Computed values

a learned potential predicts that amorphous Si57Sc29Mg14 oxide has a mass density ρ_m of 2.759 g/cm³, a number of atoms per unit volume of 75.32 atoms/nm³ and a mean cationic coordination number of 4.611. r²SCAN gives a-Co–Y (90 at.% Co and 10 at.% Y) (remark: a learned potential made the glass) a material density of 8.106 g/cm³, an average coordination number of 12.4, a mean bond length ⟨d⟩ of 2.610 Å and a ΔE_form of 0.0528 eV per atom. r²SCAN gives amorphous Hf42Ba30Ti20Al8 oxide (remark: a learned potential made the glass) a static dielectric constant of 16.3. r2SCAN with HSE06's shift predicts that melt-quenched amorphous Si–N (66 at.% Si and 34 at.% N, density 2.657 g/cm³) (remark: a learned potential made the glass; this method failed a lab check: refractive index) has a n at 633 nm of 3.302.